tetragonal perovskite BaTiO3
functional: r²SCAN
formation enthalpy: -3.41 eV atom⁻¹
measured: formation enthalpy = -394.8 kcal/mol

CaSiO2 (P21/m)
functional: r²SCAN
average volume per atom: 15.0 Å3/atom

ScPt4Al (I4/mmm)
functional: r²SCAN
average volume per atom: 15.4 Å3/atom

Ca2La3V3O13 (calcium lanthanum vanadium oxide) (P63/m), (10-11)-oriented surface
functional: r²SCAN
specific surface energy: 0.84 J m-2